ZnHgSn2O6 [R3], on the lattice of ZnHgPb2O6 | HSE06 | theoretical minimum direct energy gap: 1.378 eV